Calculated properties

According to r2SCAN, a dilute Mg dopant in antiperovskite Sc3SnC (remark: it replaces Sn) has a heat of solution at saturation of -0.25 eV, a change of volume of 4.4 Å³ per solute atom and a strongest binding with a neighbouring vacancy of -0.38 eV.
At the r2SCAN level, a dilute Ba dopant in L21 Co2MnSi (remark: it replaces Mn) shows a heat of solution at saturation of 6.89 eV and a change of volume of 19.8 Å³ per solute atom.
According to r2SCAN, dilute hafnium at the titanium position in TiS (No. 187) has a heat of solution at saturation of 0.12 eV and a change of volume of 5.5 Å³ per solute atom.
According to r2SCAN, a dilute Al dopant in D024 TiPd3 (No. 194) (remark: it replaces Ti) has a heat of solution at saturation of -0.18 eV and a change of volume of -1.4 Å³ per solute atom.
According to r2SCAN, dilute zirconium at the manganese position in zeta-Mn2N (No. 60) has a heat of solution at saturation of 1.56 eV, a change of volume of 7.0 Å³ per solute atom and a solute moment of 0.1 μB.
At the r2SCAN level, a dilute Pd dopant in rock-salt TiC (No. 225) (remark: it replaces Ti) shows a heat of solution at saturation of 3.42 eV and a change of volume of 0.9 Å³ per solute atom.
According to r2SCAN, a dilute Mn dopant in kagome Fe3Sn2 (remark: it replaces Fe) has a heat of solution at saturation of 0.00 eV, a change of volume of 1.5 Å³ per solute atom and a solute moment of 3.2 μB.
At the r2SCAN level, a dilute Ba dopant in L12 FeNi3 (No. 221) (remark: it replaces Fe) shows a heat of solution at saturation of 4.53 eV and a change of volume of 17.8 Å³ per solute atom.